[SCAN] Al₈P₄Sb₃As (R3m, #160) (remark: doubtful: it includes the strain energy of another functional's geometry): ΔH_mix relative to Al₂PAs (R3m) and Al₂PSb (R3m) = 9.459 meV atom⁻¹
[PW91] Al₄P₂SbAs (Pm, #6) (remark: doubtful: it includes the strain energy of another functional's geometry): ΔH_mix relative to Al₂PAs (R3m) and Al₂PSb (R3m) = 10.97 meV atom⁻¹